First-principles data

[r2SCAN meta-GGA] Ti6Ir5Zn (No. 12): 44 component of the elastic stiffness tensor in Voigt notation = 87.5 GPa, 55 component of the elastic stiffness tensor in Voigt notation = 57.7 GPa, 66 component of the elastic stiffness tensor in Voigt notation = 59.1 GPa, 15 component of the elastic stiffness tensor in Voigt notation = 25.8 GPa, 25 component of the elastic stiffness tensor in Voigt notation = -0.1 GPa, 35 component of the elastic stiffness tensor in Voigt notation = -11.9 GPa